Simulation summary

[DFT-r2SCAN] MnSe in Amm2, As_Se (5-fold site), 1/12 substitution: net spin magnetisation per cell = 1 μ_B, highest spin moment of any atom = 4.361 μ_B
[DFT-HSE06] (010) Ag4SiSe4 surface in Cm, 17.6 Å slab: electron affinity χ = 5.2 eV
[r2SCAN+SOC] fcc Ir in Fm-3m, (311) surface, 6.9 Å film (remark: doubtful: it includes the strain energy of another functional's geometry): surface energy γ = 3.1 J m-2
[DFT-PBEsol] Ca2Pt4Ga3Al in P-4m2, neutral Va_Pt (site 3 of 3), 30-atom supercell, referenced to the pure elements: ΔE_f = 2.6 eV
[DFT-HSE06] (100) LaRhPdSbAs surface in P4/nmm, 17.9 Å slab (remark: doubtful: it includes the strain energy of another functional's geometry): surface energy γ = 1.1 J m-2
[MACE-MPA-0 (machine-learned potential)] SrAu6Si in R-3m: E_form = -0.3 eV per atom
[vdW-DF] (101) Mg4IrCu surface in P4/mmm, 9.1 Å slab: average DOS within approximately ±0.2 eV of the Fermi level = 0.376 states/eV per atom
[OFR2] MnS2 in R-3m: net magnetization = 1.0 μB per atom